Calculated properties

| Compound | Symmetry | System | Method | Heat of formation [eV per atom] |
|---|---|---|---|---|
| K2AgSb | Cmcm | - | r2SCAN+rVV10 | -0.48 |
| Th₂PON | P3m1 | - | DFT-HSE06 | -2.47 |
| LuCo2SiC | Cmcm | - | r2SCAN+rVV10 | -0.59 |
| LiSc3O4 | I4/mmm | - | DFT-r2SCAN | -3.20 |
| Ir₂GaGe | P2₁/m | - | DFT-PBEsol | -0.32 |
| SrCa₂MgSi₂ | Pmc2₁ | - | r2SCAN+rVV10 | -0.52 |
| RbBiCl2F2 | P21/m | - | r2SCAN+rVV10 | -2.20 |
| Hf2FeH2 | I4/mmm | - | DFT-r2SCAN | -0.38 |
| Ca2Mg2Hg | I4/mmm | - | DFT-r2SCAN | -0.29 |
| BaSn3I8 | R-3m | - | r2SCAN+rVV10 | -0.87 |
| YTh3C3O | Pm-3m | - | DFT-r2SCAN | -1.10 |
| ZrSb₂ | P4/nmm | no spin | DFT-r2SCAN | -0.57 |